Simulation summary

Within LAK, Rb2PdF2Br2 in Pmm2 (remark: doubtful: it includes the strain energy of another functional's geometry) is found to have a formation energy of -2.0 eV/atom.
W$_2$TiMoSi$_4$ in Pm, monoclinic was studied in SG4 (remark: doubtful: it includes the strain energy of another functional's geometry), where its formation energy equals -0.4 eV/atom.
Sr$_3$Ca$_3$PbS$_8$ in R-3m, rhombohedral was studied in rev-vdW-DF2, where its formation energy equals -1.9 eV/atom.
MgSc$_2$HfO$_6$ in R3, rhombohedral was studied in BLYP, where its formation energy equals -3.5 eV/atom.
Within hybrid DFT (HSE06), LiSr$_2$PO in P4/mmm, tetragonal is found to have a formation energy of -1.7 eV/atom.
Ir4GeSi in P4mm was studied in DFT-PBEsol, where its formation energy equals -0.1 eV/atom.
Within DFT-PBEsol, Al4AsS3 in I4/mmm is found to have a formation energy of -0.6 eV/atom.
Within SCAN, MgNiPtZn in F-43m (remark: doubtful: a missing or small moment may come from starting with too little spin, or none) is found to have a formation energy of -0.6 eV/atom.
In the lab, LaN (Fm-3m) shows a formation enthalpy of -72 kcal/mol, or -1.56 eV/atom (298 K). Within RPA@r2SCAN, LaN in P6$_3$/mmc, hexagonal is found to have a formation energy of -1.3 eV/atom.
Pd$_5$AgSe in P4/mmm, tetragonal was studied in DFT (r2SCAN), where its formation energy equals -0.1 eV/atom.
ScPd$_2$Cu in I4/mmm, tetragonal was studied in hybrid DFT (HSE06), where its formation energy equals -0.8 eV/atom.
Within DFT-PBEsol, Ti$_2$N$_2$O in C2/m, monoclinic is found to have a formation energy of -2.0 eV/atom.
Within DFT-PBEsol, SnCd$_4$SeTe$_4$ in R3m, rhombohedral is found to have a formation energy of -0.3 eV/atom.
Within DFT (r2SCAN), Au$_2$Tl$_2$I$_3$Br$_5$ in P1, triclinic (remark: doubtful: it includes the strain energy of another functional's geometry) is found to have a formation energy of -0.6 eV/atom.
Mg$_3$Cu$_3$In in R-3m, rhombohedral was studied in MS0 (remark: doubtful: it includes the strain energy of another functional's geometry), where its formation energy equals -0.1 eV/atom.
Within SCAN, LaSH in P-6m2, hexagonal is found to have a formation energy of -1.8 eV/atom.
Within WC, RhGe$_2$ in Fm-3m, cubic is found to have a formation energy of -0.4 eV/atom.
Within DFT-PBEsol, In4GaAs4Sb in R3m is found to have a formation energy of -0.2 eV/atom.
HgMg$_2$S$_2$Se in R3m, rhombohedral was studied in optB88-vdW, where its formation energy equals -1.1 eV/atom.
Pt2GeSi in Pmn21 was studied in AM05, where its formation energy equals -0.6 eV/atom.
Al8P7As in R3m was studied in DFT (r2SCAN), where its formation energy equals -0.7 eV/atom.
Within r2SCAN+rVV10, MgCdZn2Te4 in I-42m (remark: doubtful: it includes the strain energy of another functional's geometry) is found to have a formation energy of -0.6 eV/atom.
Within SCAN, Sc2MoAl2Ga in C2/m (remark: doubtful: it includes the strain energy of another functional's geometry) is found to have a formation energy of -0.5 eV/atom.
CaAuRuSi$_2$ in I-4m2, tetragonal was studied in hybrid DFT (HSE06), where its formation energy equals -0.6 eV/atom.